Calculated properties

LDA on r2SCAN+rVV10 geometries run on slab model of the antipolar orthorhombic Pbca Hf0.5Zr0.5O2 (100) surface (free-standing, 6 cation layers), layered order with alternate Hf and Zr planes, 10.0 × 5.2 × 5.1 Å reference cell for indices, 2×1 in-plane repeat, no surface passivation (remark: not checked against measurements) finished: specific surface energy (mean of both faces) = 1.97 J/m², excess energy over the monoclinic bulk crystal (space group P21/c) = 569.1 meV per cation, parent bulk phase energy with the monoclinic (P21/c) bulk set to zero = 26.8 meV per cation, absolute difference in E_vac between the top and bottom surfaces = 0.00 eV
PBEsol on r2SCAN+rVV10 geometries run on freestanding ZrO2 membrane with (010) faces and 6 cation layers, derived from the monoclinic P21/c polymorph, pristine surface, (2×1) cell (remark: not checked against measurements) finished: specific surface energy (mean of both faces) = 1.33 J/m², excess energy over the monoclinic bulk crystal (space group P21/c) = 371.0 meV per cation, absolute difference in E_vac between the top and bottom surfaces = 0.00 eV
r2SCAN on r2SCAN+rVV10 geometries run on a free-standing (-111) film of 5 cation layers cut from monoclinic (P21/c) HfO2, bare (remark: not checked against measurements) finished: specific surface energy (mean of both faces) = 1.26 J/m², excess energy over the monoclinic bulk crystal (space group P21/c) = 343.3 meV per cation, absolute difference in E_vac between the top and bottom surfaces = 0.00 eV